DFT results

Formula; Space group; Method; Remark; Result
ScSbCr2O6; R3; HISS; not the ground state; calculated band gap 3.6 eV
GeInSSb; #156; PBEsol on HSE06 bands+SOC; -; "direction-averaged μe at 300 K 1631 cm²/(V s); basal-plane electron mobility at 300 K 1349 cm²/(V s); μe along c at 300 K 2193 cm²/(V s); hole mobility at 300 K averaged over x, y and z 358.9 cm²/(V s); basal-plane hole mobility at 300 K 178.6 cm²/(V s); out-of-plane (c-axis) hole mobility at 300 K 719.4 cm²/(V s)"
CNbTi; #129; r²SCAN; doubtful; phonon-limited basal-plane resistivity at 300 K 29.15 μΩ·cm
Pb2Se4SnZn; #6; HISS; -; calculated band gap 1.7 eV
ordered Al0.5In0.5F2; #15; r²SCAN; -; "unit-cell edge length a 13.56 Å; length of lattice vector b 4.955 Å; c 5.135 Å; crystallographic density Dx 4.495 g/cc; avg. NN distance rNN 1.914 Å; conventional-cell β 111.2 °"
CdO6STi; #149; r²SCAN; -; wavenumber of the lowest-lying optical phonon at the Brillouin zone centre (negative if imaginary) 69.17 cm^-1
GaN2SnZr4; #187; GGA-PBEsol; -; ΔHf -1.3 eV/atom
GeMgN2; #122; MACE-MPA-0 (machine-learned potential); -; wavenumber of the lowest-lying optical phonon at the Brillouin zone centre (negative if imaginary) 227.6 cm^-1